Calculations on Mn on Ga's site next to interstitial F in wurtzite GaN (space group P63mc) (charge +1, spin 1, about Cs symmetry, nucleus: Ga with 4 N at 1.92 to 1.97 Å, 3.22 Å from the atom with the most spin, mean of 2 alike) with HSE06 hybrid DFT (remark: may be spin-contaminated; the isotropic part lacks core polarization) yield an A_iso(⁶⁹Ga) of 35.7 MHz and a dipolar hyperfine coupling T(⁶⁹Ga) (A∥ = A_iso + 2T) of 0.62 MHz.

Calculations on Li on Ga's site next to Zr on Ga's site in beta-Ga2O3 (space group C2/m) (charge 0, spin 1/2, on the Ga site with 4 O at a mean 1.84 Å and the Ga site with 6 O at a mean 2.00 Å, about C1 symmetry, nucleus: Ga with 4 O at 1.83 to 1.86 Å, 3.28 Å from the atom with the most spin) with PBEsol on HSE06 geometries (remark: the isotropic part lacks core polarization) yield an A_iso(⁶⁹Ga) of -22.3 MHz and a dipolar hyperfine coupling T(⁶⁹Ga) (A∥ = A_iso + 2T) of 0.71 MHz.

Calculations on W incorporated on the Ga sublattice (W_Ga) in zinc blende GaAs (charge 0, spin 1/2, about D2d symmetry, nucleus: Ga with 4 As at 2.45 to 2.47 Å, 4.02 Å from the atom with the most spin, mean of 4 alike) with HSE06 hybrid DFT (remark: the ground state is unsure; the isotropic part lacks core polarization) yield an A_iso(⁶⁹Ga) of 132 MHz and a dipolar hyperfine coupling T(⁶⁹Ga) (A∥ = A_iso + 2T) of 6.25 MHz.